{"compound": "bare 4H-SiC(11-20)", "system": "surface Si atom (bonded to 3 C, and to Cl of the adsorbate; 0.1 Å below the adsorbate-free surface's top heavy atom) beside reacted SiMe3Cl (split into C2H6ClSi (on C and Si) and CH3 (on Si)), coverage 0.93 per nm²", "method": "r2SCAN+rVV10", "remark": "other products may be lower", "shortest Si–C bond length [Å]": 1.76, "longest Si–C bond [Å]": 1.88, "Si–Cl bond length to the adsorbate [Å]": 2.29}
{"compound": "clean monoclinic HfO2(001) surface", "system": "Si atom (bonded to 4 C) of intact adsorbed SiMe4, surface coverage 0.95 nm⁻²", "method": "r2SCAN+rVV10", "remark": "the surface is metastable, as it has a lower form", "shortest Si–C bond length [Å]": 1.87, "longest Si–C bond [Å]": 1.90, "height z (z = 0 at the top heavy atom of the adsorbate-free surface) [Å]": 3.1}